Task: estimate the r2SCAN meta-GGA result for a neutral V vacancy in V3Fe (Pm-3n) (V-rich).
Answer: defect formation energy 3.4 eV

Task: estimate the HSE06 hybrid DFT result for the (011) surface of Sr(VO)₂(AsO₄)₂ (P2₁2₁2₁, no. 19) (terminated by OAs (out of OAs₂), with 2 O (out of O₅As) and OAs beneath, from the bulk band edges).
Answer: electron affinity (EA) 4.8 eV

Q: What does r²SCAN+rVV10 give for the (110) surface of rubidium hexabromoantimonate(IV) (Rb₂SbBr₆) (Fm3̄m, no. 225) (terminated by a half-occupied layer of Br, with Rb₂SbBr₂ beneath)?
A: The mean tensile surface stress (τ11 + τ22)/2 is 0.0 N/m.

Q: What does r²SCAN with HSE06 band edges give for a vanadium-for-Ge substitution in Ag₂GeS₃ (Cmc2₁, no. 36) (defect formation energy minimized over growth conditions)?
A: The E_form at the VBM (q = +1) is -0.16 eV, the E_form at the VBM (q = 0) is 0.34 eV and the E_form at the VBM (q = -1) is 1.71 eV.

Q: What does r²SCAN with HSE06 band edges give for Li on Zn's site in Zn5SeS4 (I-4m2) (site 4e at 0 0 0.4)?
A: The (0/−) thermodynamic transition level above the valence band edge is 0.12 eV and the (0/−) thermodynamic transition level below the conduction band edge is 2.93 eV.

Q: What does r2SCAN meta-GGA give for Ir₃Se₈ (R3̄, no. 148)?
A: The cell volume per atom is 20 Å³ per atom.

Q: What does r²SCAN with HSE06 band edges give for interstitial H in defect chalcopyrite ZnGa2Se4 (I-4) (in the growth that favours it most)?
A: The E_form at the VBM (q = +1) is 0.23 eV and the E_form at the VBM (q = -1) is 3.94 eV.

Task: estimate the r²SCAN+U result for the (21̄1̄4) surface of MnInGaF₆ (P312, no. 149) (terminated by 2 F (out of MnInGaF₄), with F, MnInGaF₂ (out of MnInGaF₄) and F beneath).
Answer: E_surf 0.2 J/m2